Computed values

PBEsol run on single Ge adatom on one-layer MoTe2 (remark: the same calculation in r2SCAN+rVV10 missed its lab check on barriers; the search for paths was incomplete; assumes that the spin changes freely along the path; functionals disagree on its spin) finished: adatom migration barrier for hopping in the most favorable direction = 0.071 eV
RPBE run on isolated Pt adatom on Cu(111) under 1.5% biaxial compressive strain (remark: not checked against measurements) finished: adatom migration barrier for hopping in the most favorable direction = 0.034 eV
RPBE run on a single Os adatom on Pt(100) (remark: the same calculation in r2SCAN+rVV10 missed its lab check on barriers; the adatom is metastable, as it's lower once it enters or rearranges the surface) finished: adatom migration barrier for hopping in the most favorable direction = 1.461 eV, E_a for exchange with a surface atom = 0.066 eV
PBEsol run on one adsorbed P atom on an Pd(111) substrate (remark: the same calculation in r2SCAN+rVV10 missed its lab check on barriers) finished: adatom migration barrier for hopping in the most favorable direction = 0.292 eV